silicon oxidation by aqueous H₂O₂ in the cluster approximation (Si-Si bond of Si(SiH₃)₂(OH)-SiH₃) (1 further explicit water, etchant at 1 mol/L, multistep oxidation) was studied in ωB97M-V/C-PCM//B3LYP-D4 (remark: this method missed its lab check; the change with temperature is unreliable), where its log10 of the Eyring rate per bond in s⁻¹ (80 °C, 1 mol/L of etchant) equals -7.4.
Within r2SCAN+rVV10, monoclinic (P21/c) HfO2 with Y on 12.5% of the cation sites, Ti on 6.25% of the cation sites and compensating vacancies on 3.12% of the O sites (stress-free, one quasi-random Hf26Y4Ti2O62 cell) is found to have a mean Bader charge of Y of 2.24 e, a mean Bader charge of Hf of 2.71 e, a mean Bader charge of Ti of 2.32 e and a mean Bader charge of O of -1.36 e.